Computed values

[r2SCAN meta-GGA] trigonal Zn6Ga8Al intermetallic (#162): heat of formation = 0.13 eV per atom
[r2SCAN meta-GGA] VMo (Pm-3m): heat of formation = -0.13 eV per atom
[r2SCAN meta-GGA] cubic arsenic (#229): heat of formation = 0.62 eV per atom; vs experiment: As (yellow): formation enthalpy 15 kJ/mol (298 K, relative to grey As)
[r2SCAN+rVV10] triclinic YPTeSe3 (#2): heat of formation = -0.89 eV per atom
[r2SCAN meta-GGA] hexagonal gadolinium ruthenium boride (GdRu3B2) (#191): heat of formation = -0.48 eV per atom
[r2SCAN+U] LiTlCuF6 (C2/c): heat of formation = -2.24 eV per atom
[r2SCAN+rVV10] monoclinic thallium copper iridium bromide (TlCuIrBr6) (#5): heat of formation = -0.47 eV per atom
[r2SCAN+rVV10] triclinic FeC6O3SCl2 (#2): heat of formation = -0.42 eV per atom
[r2SCAN+rVV10] monoclinic potassium thallium osmium bromide (KTl2OsBr8) (#10): heat of formation = -0.72 eV per atom
[r2SCAN meta-GGA] orthorhombic niobium gallium nitride (Nb4Ga2N) (#55): heat of formation = -0.59 eV per atom
[r2SCAN+U] monoclinic Ba4Sr2La2Co4O15 (#9): heat of formation = -2.56 eV per atom
[r2SCAN meta-GGA] orthorhombic LaAg4Al intermetallic (#65): heat of formation = -0.27 eV per atom
[r2SCAN+rVV10] triclinic C16H18N2O3S (#2): heat of formation = -0.18 eV per atom
[r2SCAN meta-GGA] hexagonal Mg2Ir3Zn intermetallic (#194): heat of formation = -0.28 eV per atom
[r2SCAN meta-GGA] Sc10Ga3Sb3 (P-62m): heat of formation = -0.81 eV per atom
[r2SCAN meta-GGA] K3MnRh3S8 (R-3m): heat of formation = -0.94 eV per atom
[r2SCAN meta-GGA] cubic LaPt4Zn intermetallic (#216): heat of formation = -0.83 eV per atom
[r2SCAN meta-GGA] PtIn4 (I4/mmm): heat of formation = -0.33 eV per atom
[r2SCAN+U] Cu5Cr2O2(PO4)4 (C2): heat of formation = -1.94 eV per atom
[r2SCAN meta-GGA] ScPdZnGa (F-43m): heat of formation = -0.62 eV per atom
[r2SCAN+rVV10] monoclinic calcium bismuth oxide (Ca2Bi10O17) (#8): heat of formation = -1.52 eV per atom
[r2SCAN meta-GGA] Li3Cu2PtO6 (C2/m): heat of formation = -1.26 eV per atom
[r2SCAN meta-GGA] CaBiGaO4 (Cmcm): heat of formation = -2.08 eV per atom
[r2SCAN meta-GGA] Hf3Mn2Si3 (Cmcm): heat of formation = -0.71 eV per atom